Ti4PtNi3Si4 (space group Pm) was studied in r2SCAN+rVV10, where its N(E) within ~0.4 eV of EF equals 0.455 states/eV per atom.
ordered NbS0.5Se1.5 (space group #164) was studied in DFT-LDA (remark: doubtful), where its N(E) within ~0.4 eV of EF equals 0.704 states/eV per atom.
L12 MnZn3 (opposite spins on successive (111) layers) was studied in RPBE, where its N(E) within ~0.4 eV of EF equals 0.678 states/eV per atom and its maximum spin magnetic moment on a single atom equals 2.791 Bohr magnetons. Measurements on MnZn3 (α) find an ordered moment of 2.5 μB (for Mn, neutron diffraction).
Within DFT (PBE), ZrTa2C3 (space group #12) (Immm ordering) is found to have a N(E) within ~0.4 eV of EF of 0.292 states/eV per atom.
Within PBE+D3(BJ), ZrTe2 (space group Cmce) is found to have a N(E) within ~0.4 eV of EF of 0.364 states/eV per atom.
In4Al2N3Sb3 (space group P3m1) was studied in PBE+D3, where its N(E) within ~0.4 eV of EF equals 0.182 states/eV per atom.
TeMoO6 (space group #11) was studied in revTPSS (remark: doubtful), where its N(E) within ~0.4 eV of EF equals 0.121 states/eV per atom.
Within DFT (PBE), TaGeSi (space group #26) (in the unit cell of MoGeSi) is found to have a N(E) within ~0.4 eV of EF of 0.434 states/eV per atom.
Within DFT (PBEsol), Ta4BC (space group P4/mcc) is found to have a N(E) within ~0.4 eV of EF of 0.433 states/eV per atom and an energy relative to the ordered I422 structure of -14.25 meV atom⁻¹.
Within DFT (PBE), LuBa2Cu3O6 (space group #123) (remark: doubtful) is found to have a N(E) within ~0.4 eV of EF of 0.261 states/eV per atom.
Within DFT (PBE), RuCo4Si10 (space group #12) is found to have a N(E) within ~0.4 eV of EF of 0.348 states/eV per atom.
Fe3C (space group #62) was studied in DFT (PBE), where its N(E) within ~0.4 eV of EF equals 1.023 states/eV per atom, its degree of spin polarisation around EF equals 1.87 % and its maximum spin magnetic moment on a single atom equals 1.720 Bohr magnetons.
Within optB88-vdW, AlB5P6 (space group #38) is found to have a N(E) within ~0.4 eV of EF of 0.060 states/eV per atom.
Within DFT (PBEsol), Ta6WB7 (space group C2/m) (on the lattice of Ta6WC7) is found to have a N(E) within ~0.4 eV of EF of 0.206 states/eV per atom.
Within rSCAN, Ti3Mo3CN5 (space group #156) is found to have a N(E) within ~0.4 eV of EF of 0.475 states/eV per atom.
HgSTe4 (space group #59) was studied in WC (remark: doubtful), where its N(E) within ~0.4 eV of EF equals 0.557 states/eV per atom.